First-principles data

[one-shot HSE06 on r2SCAN+rVV10 orbitals and geometries] unsupported 8-cation-layer (101) slab cleaved from ferroelectric o-HfO2 (Pca21), polar axis ∥ c, O→N substitution on the (+) face and H⁺ added on the (−) face, 1 each per cell (36 Å²) (remark: this method missed its lab check; sensitive to the arrangement of H; the k-mesh can miss a band edge): ionization energy from the bulk VBM at the positive polar surface = 7.59 eV, bulk-based ionization potential (IP) of the negative polar face = 6.83 eV